DFT results

PBEsol predicts that a (0001)-oriented Mn$_{3}$Ir surface [P6$_{3}$/mmc] (8.0 Å film) (remark: doubtful) has a density of states within about 0.2 eV of the Fermi level of 1.196 states/eV per atom.
PBE predicts that the (11-20) surface of AgAl [P-6m2] (6.0 Å film) (remark: doubtful) has a density of states within about 0.2 eV of the Fermi level of 0.310 states/eV per atom.
WC predicts that rutile tungsten dioxide has a density of states within about 0.2 eV of the Fermi level of 0.299 states/eV per atom.
PBEsol predicts that a (100)-oriented surface of calcium diazenide (CaN$_{2}$) [I4/mmm] (7.2 Å film) has a density of states within about 0.2 eV of the Fermi level of 0.476 states/eV per atom.
PBE+rVV10L gives technetium (Tc) [Fm$\bar{3}$m] a density of states within about 0.2 eV of the Fermi level of 1.120 states/eV per atom and a mean Fermi velocity of 6.703 10⁵ m/s.
revPBE gives the (111) surface of L12 Fe3Pt [Pm-3m] (8.6 Å film) a density of states within about 0.2 eV of the Fermi level of 1.202 states/eV per atom, a spin polarisation near the Fermi level of -78.65 % and a largest spin moment on one atom of 2.871 μB.
PBE gives TaSiC$_{2}$ [P6$_{3}$mc] a density of states within about 0.2 eV of the Fermi level of 0.368 states/eV per atom.
WC predicts that a (11$\bar{2}$0)-oriented MnZnO$_{2}$ surface [P$\bar{6}$m2] (3.6 Å film) (remark: not the ground state) has a density of states within about 0.2 eV of the Fermi level of 0.152 states/eV per atom, a spin polarisation near the Fermi level of 52.22 % and a largest spin moment on one atom of 4.543 μB.
PBEsol predicts that the (010) surface of TiVO4 [Cmmm] (6.5 Å film) has a density of states within about 0.2 eV of the Fermi level of 0.252 states/eV per atom, a spin polarisation near the Fermi level of 98.01 % and a largest spin moment on one atom of 0.724 μB.
PBE gives a (10$\bar{1}$0)-oriented AuCu$_{3}$Sn$_{4}$ surface [P$\bar{3}$m1] (10.8 Å film) (remark: doubtful) a density of states within about 0.2 eV of the Fermi level of 0.450 states/eV per atom.
PBEsol predicts that Cr2CN [P-3m1] has a density of states within about 0.2 eV of the Fermi level of 0.944 states/eV per atom, a spin polarisation near the Fermi level of 26.66 % and a largest spin moment on one atom of 0.403 μB.
PBE+D3(BJ) predicts that a sheet of WMoS2Te2 [Pm] (2 layers) has a density of states within about 0.2 eV of the Fermi level of 0.252 states/eV per atom.
PBE predicts that a thin (100)-oriented layer of Ta$_{3}$B$_{2}$ (about 9 Å thick, with Nb for the outermost Ta) has a density of states within about 0.2 eV of the Fermi level of 0.565 states/eV per atom.
r2SCAN gives a (100)-oriented Pt2Mo-type VNi$_{2}$ surface [Immm] (7.5 Å film) a density of states within about 0.2 eV of the Fermi level of 0.975 states/eV per atom.
PBEsol gives a (001)-oriented C54 titanium disilicide surface (4.3 Å film) a density of states within about 0.2 eV of the Fermi level of 0.800 states/eV per atom.
PBE gives the (110) surface of Heusler MnNi2Sn [Fm-3m] (6.3 Å film) a density of states within about 0.2 eV of the Fermi level of 0.571 states/eV per atom, a spin polarisation near the Fermi level of -13.35 % and a largest spin moment on one atom of 4.189 μB.
optB88-vdW predicts that the (11-20) surface of AuCd [R-3m] (10.5 Å film) has a density of states within about 0.2 eV of the Fermi level of 0.409 states/eV per atom.
r2SCAN gives a (001)-oriented RhSn surface [P2$_{1}$3] (10.3 Å film) a density of states within about 0.2 eV of the Fermi level of 0.495 states/eV per atom.
PBE predicts that InGa$_{2}$As$_{2}$Bi [P3m1] has a density of states within about 0.2 eV of the Fermi level of 0.191 states/eV per atom.
LDA gives a sheet of HfSTe [P3m1] (1 layer) a density of states within about 0.2 eV of the Fermi level of 0.231 states/eV per atom.
PBEsol predicts that Zr$_{2}$SiGe [P2$_{1}$/m] has a density of states within about 0.2 eV of the Fermi level of 0.260 states/eV per atom.
r2SCAN predicts that a (110)-oriented Ni$_{3}$Sn$_{4}$ surface [C2/m] (7.6 Å film) has a density of states within about 0.2 eV of the Fermi level of 0.623 states/eV per atom.
r2SCAN gives a (010)-oriented Sn$_{2}$Si$_{2}$Ge$_{3}$C surface [Cm] (9.7 Å film) a density of states within about 0.2 eV of the Fermi level of 0.272 states/eV per atom.
optB86b-vdW predicts that Hf2TiSe6 [R-3] (remark: doubtful) has a density of states within about 0.2 eV of the Fermi level of 0.145 states/eV per atom.
PBE gives a thin (0001)-oriented layer of silver (Ag) (about 10 Å thick, with Al for the outermost Ag) a density of states within about 0.2 eV of the Fermi level of 0.362 states/eV per atom.
PBEsol gives a (110)-oriented bcc tantalum surface (4.6 Å film) a density of states within about 0.2 eV of the Fermi level of 1.490 states/eV per atom.
PBE gives a (010)-oriented RhPtO$_{4}$ surface [Cmmm] (12.8 Å film) a density of states within about 0.2 eV of the Fermi level of 0.609 states/eV per atom.
PBE predicts that a (100)-oriented surface of titanium monosilicide (TiSi) [Cmmm] (3.6 Å film) (remark: doubtful) has a density of states within about 0.2 eV of the Fermi level of 0.988 states/eV per atom.
PBE predicts that the (100) surface of Ta5Nb [P2/m] (11.4 Å film) has a density of states within about 0.2 eV of the Fermi level of 1.102 states/eV per atom.
rev-vdW-DF2 gives a sheet of CrAsBr [P3m1] (4 layers) (remark: doubtful) a density of states within about 0.2 eV of the Fermi level of 0.302 states/eV per atom and a spin polarisation near the Fermi level of 64.04 %.
LDA gives a 2D sheet of zirconium ditelluride (ZrTe$_{2}$) [P$\bar{3}$m1] (2 layers) a density of states within about 0.2 eV of the Fermi level of 0.329 states/eV per atom.
PBEsol gives the (001) surface of Ta3Ge4Si2 [C222] (20.0 Å film) a density of states within about 0.2 eV of the Fermi level of 0.558 states/eV per atom.